Simulation summary

## orthorhombic Ge₃Se₄ (P2₁2₁2₁), (100) face
r²SCAN+rVV10 results
VBM depth below vacuum: 5.05 eV

## B2 VRu
DFT (r2SCAN) results
mass per unit volume: 9.38 g/cm³
E_hull (compound itself excluded from the hull): 16 meV/atom
energy of cohesion: 5.80 eV per atom
electronic density of states at the Fermi level N(EF): 0.97 per eV per atom

## cubic Ba₄HfSb₄ (P4̄3n)
the study of doping limits (r²SCAN+rVV10, against HSE06's band edges) results
n-type doping limit below the conduction band minimum: 0.06 eV
p-type pinning level E_pin − E_VBM: 0.11 eV

## cubic Zr₁₂Sn₃MoO₃₂ (I4̄3m)
DFT (r2SCAN) results
V/N: 11.2 Å3/atom

## hexagonal CeGa₃ (P6₃/mmc)
DFT (r2SCAN) results
formation energy from the elements: -0.60 eV per atom

## triclinic Bi₁₂MnIn₃O₂₈ (P1)
hybrid DFT (HSE06) results
computed energy gap: 0.98 eV

## cubic Zr₄Ru₇Ge₆ (Im3̄m), (111) face
RPBE results
ΔE_H (RPBE): -0.73 eV
ΔE_ads(NH₂) at the RPBE level: -0.70 eV
ΔE(*H) − ΔE(*NH₂) (GGA-RPBE): -0.03 eV

## SrAl12O19 (P63/mmc)
DFT (r2SCAN) results
computed energy gap: 5.56 eV
measured: band gap = 7.6 eV (magnetoplumbite, approximate)